{"compound": "IrCu", "space_group": "P4/nmm, #129", "method": "DFT-r2SCAN", "formation energy [eV per atom]": 0.02}
{"compound": "LiMg2InTe4", "space_group": "I-42m, #121", "method": "r²SCAN+rVV10", "formation energy [eV per atom]": -0.88}
{"compound": "Ir5PtIn3SnS4", "space_group": "P2, #3", "method": "DFT-HSE06", "formation energy [eV per atom]": -0.50}
{"compound": "BiZn6IO12", "space_group": "R-3, #148", "method": "r²SCAN+rVV10", "formation energy [eV per atom]": -1.27}
{"compound": "Gd2VO2Se2", "space_group": "R-3m", "method": "DFT-r2SCAN", "formation energy [eV per atom]": -2.67}
{"compound": "(NH4)3KSn4F12", "space_group": "P1, #1", "method": "HSEsol", "formation energy [eV per atom]": -1.61}
{"compound": "La2Pd2S5", "space_group": "P4_2/m, #84", "method": "r²SCAN+rVV10", "formation energy [eV per atom]": -1.61}
{"compound": "Mg12C15H16Cl24", "space_group": "P3, #143", "method": "DFT-r2SCAN", "formation energy [eV per atom]": -1.20}
{"compound": "Rb2LuScO4", "space_group": "C2/m, #12", "method": "r²SCAN+rVV10", "formation energy [eV per atom]": -3.00}
{"compound": "Sr2Cu2MgZrSe6", "space_group": "P21/c", "method": "DFT-r2SCAN", "formation energy [eV per atom]": -1.48}
{"compound": "CuV2O5", "space_group": "P-1, #2", "method": "r²SCANh", "formation energy [eV per atom]": -2.22}
{"compound": "LiSc3Al2", "space_group": "Fd-3m", "method": "DFT-r2SCAN", "formation energy [eV per atom]": -0.28}
{"compound": "Rh2InGe2", "space_group": "P-3m1, #164", "method": "DFT-PBEsol", "formation energy [eV per atom]": -0.37}
{"compound": "ZnGa2GeN4", "space_group": "I-42m, #121", "method": "DFT-r2SCAN", "formation energy [eV per atom]": -0.49}
{"compound": "PbMgTeO6", "space_group": "P4_2nm, #102", "method": "r²SCAN+rVV10", "formation energy [eV per atom]": -1.59}
{"compound": "Ir3ZnGa2", "space_group": "P-3m1, #164", "method": "revTPSS", "formation energy [eV per atom]": -0.44}